| Crystal | Symmetry | Method | Formation energy per atom [eV/atom] |
|---|---|---|---|
| CsLiO | P21/c, no. 14 | r2SCAN+rVV10 | -1.6 |
| Sr2MgMoN4 | P3121, no. 152 | PBEsol | -1.0 |